* amorphous In-Ga-Zn oxide (In:Ga:Zn = 2:1:1), O atom (bonded to 3 In and 1 Ga at 2.10 to 2.25 Å), defect-free, quenched sample 2: LAK on r²SCAN geometries (remark: such values missed their lab check; a learned potential made the glass) ¹⁷O NMR quadrupolar coupling parameter C_Q 1.74 MHz
* silanol-terminated SiO₂ (α-cristobalite, (101) face) with 4.9 single ≡Si–OH sites per nm², Hf atom (in C4H15HfN2O3Si; bonded to 3 O and N, and to 2 O of the surface) of the adsorbed product of the step Hf-O-H* + SiH(NMe2)3 → Hf-O-SiH(NMe2)2* + HNMe2 (earlier: HfCl4 binds at O-H and loses Cl as HCl, then H2O replaces the grafted group's Cl with OH, releasing HCl (three times)), adsorption density 0.61 nm⁻²: PBEsol ΔSCF on r²SCAN+rVV10 geometries (remark: its lab check passed, but had no case like this; its calibration, in a metal, may not carry over; the product may have lower forms; less sure for a transition metal in a compound) E_B(Hf 4f7/2) (adsorbate-free surface E_vac = 0, calibrated to one experimental line) 22.19 eV
* In-doped tetragonal (P42/nmc) ZrO₂ with In on 12.5% of cation sites and compensating vacancies on 3.12% of O sites, zero stress, one Zr₂₈In₄O₆₂ special quasirandom structure (SQS): DFT-PBEsol (remark: not checked against measurements) min(a_pc, b_pc, c_pc) 5.079 angstrom, intermediate-length cell edge in the pseudocubic setting 5.089 angstrom, maximum pseudocubic lattice parameter 5.166 angstrom
* layered hexagonal (held flat) Zn0.67Mg0.33O with uncompensated vacancies on 6.25% of the O sites, zero stress, one Zn₃₂Mg₁₆O₄₅ special quasirandom structure (SQS): DFT (LDA) (remark: not checked against measurements) relative energy (wurtzite phase = 0) 66.0 meV per formula unit
* cleavage of adsorbed CCCC into 2 surface-bound C2 fragments on the silicon-terminated (011) surface of PtSi (unit cell with b < a < c): rev-vdW-DF2 (remark: not checked against measurements) surface reaction energy ΔE, each adsorbate in its own cell 2.27 eV
* H-transfer step from adsorbed CH₃ to the Mo(111) surface, CH₃* → CH₂* + H*: rev-vdW-DF2 C–H distance in the transition state, breaking bond 1.61 angstrom, magnitude of the imaginary frequency at the transition state in the rigid-slab approximation 1141 cm-1, net adsorbate charge at the transition state from Bader analysis -0.82 e, ΔZPE‡ (forward) -0.15 eV
* initially bare Cu(100), after adsorbing 3.9 I per nm², 1.01 nm² cell: r²SCAN+rVV10 broken backbonds per supercell 0.0
* GaAs (gallium arsenide), Si-H pair (Si_{As}–Hᵢ), charge state 0: DFT-r2SCAN 3-atom average of the As net atomic charge (Bader) at 4.4 Å from the defect center -0.67 e
* TaSi₂ (tantalum disilicide) (P6₂22), Cu dissolved, rich limits from the elemental reference phases or the onset of spontaneous vacancy formation, neglecting secondary compound phases: optB86b-vdW on r²SCAN geometries (remark: the same calculation in r2SCAN missed its lab check; this route is in doubt) equilibrium activation energy Q for diffusion via Ta vacancies in the Ta-rich limit, measured from its lowest-energy site 11.14 eV, Si-rich equilibrium activation enthalpy of diffusion via V_Ta, with its most stable site as the zero of energy 7.74 eV
* Si (silicon), Ag-H pair (Ag_{Si}–Hᵢ), total magnetization (μB): 1 for q = -1, 0 for q = -2: DFT-r2SCAN (remark: one charge would lose its carrier to a band; this level is far from its measurements; from an extrapolated curve; such barriers missed their lab check, and real ones can be far lower) classical barrier for electron capture at charge state -1 (configuration-coordinate diagram) 0.17 eV
* Na + Mg system (two neutral atoms in free space), lowest state found, E(AB) − E(A) − E(B): scalar-relativistic ωB97M-V (remark: not checked against measurements) pair potential V(r) at r = 2.4 Å 0.725 eV, pair potential V(r) at r = 2.6 Å 0.363 eV, pair potential V(r) at r = 2.8 Å 0.152 eV, pair potential V(r) at r = 3 Å 0.036 eV
* the gas-phase dissociative ionization e⁻ + Ga(NMe2)3 → Ga(NMe2)2⁺ + NMe2 + 2 e⁻: ωB97M-V//ωB97X-D3(BJ) (remark: not checked against measurements) 0 K thermochemical threshold energy 9.37 eV
* F occupying the oxygen site in a-InGaZnO₄, O site originally coordinated by Ga (1.86 Å), Zn (1.97 Å) and In (2.21 Å), E_F at the CBM, referenced to ½F₂ and ½O₂: DFT-HSE06 (remark: a learned potential made the glass; not checked against measurements; one site in one model) charged-state formation energy (q = +1) -0.66 eV
* zinc blende GaN doped with 33.3% Y on the cation sites, zero stress, one Ga₃₂Y₁₆N₄₈ special quasirandom structure (SQS): r²SCAN+rVV10 average QTAIM atomic charge of Ga 1.60 e, average QTAIM atomic charge of Y 1.96 e, average QTAIM atomic charge of N -1.72 e
* clean Co(0001), inhibitor layer of acetylacetone (enol) (bound by Hacac → C5H7O2* + ½ H2), simulation cell cross-section 1.47 nm²: RPBE//r²SCAN+rVV10 (remark: r2SCAN+rVV10 missed its lab check on layers' densities and losses) θ_sat, until sites run out or further molecules gain over 0.9 eV less than the first 2.0 molecules per nm²
* MnP-type rhodium silicide, r2SCAN-optimized geometry with lattice parameters b < a < c: LAK + Boltzmann transport with a constant relaxation time (remark: the same calculation in r2SCAN missed its lab check on Hall coefficients for a constant mean free path; the mean Hall coefficient's sign depends on the scattering that is assumed; so anisotropic that a polycrystal's value can lie far from the mean) ordinary Hall coefficient R_0 at 295 K in a weak field parallel to a (negative for electron-like carriers) 2.43 ×10⁻¹⁰ m³/C, ordinary low-field Hall coefficient R_H for B ∥ b at 295 K (negative for electrons) 0.759 ×10⁻¹⁰ m³/C, ordinary Hall coefficient R_0 in the low-field limit (T = 295 K, H ∥ c, negative for electrons) 4.08 ×10⁻¹⁰ m³/C, ordinary R_H at 295 K (low-field limit, directional average, negative if electron-like) 2.42 ×10⁻¹⁰ m³/C